Simulation summary

NaLaS₂ (I4₁/amd) by PET-MAD-S 1.6 (machine-learned potential) -> V/N 25 Å^3/atom
ordered Mg₀.₅Zn₀.₅O (R3m), (0001)-plane biaxial strain: +2.4%, cell clamped out of plane by PBEsol+D3(BJ) (remark: doubtful) -> harmonic average of the effective mass of holes over crystal directions 0.671 m₀
HfTaN₂ (P6̄m2), P = 8 GPa by DFT-PBEsol -> V/N 11 Å^3/atom
Li3Fe3TeO8 (R-3m), +1.6% uniaxial strain along [0001], other dimensions held by DFT-PBEsol -> average nearest-neighbor distance 2.033 Å, d_min(Li–first shell) 2.169 Å, longest Li bond length in the first coordination shell 2.231 Å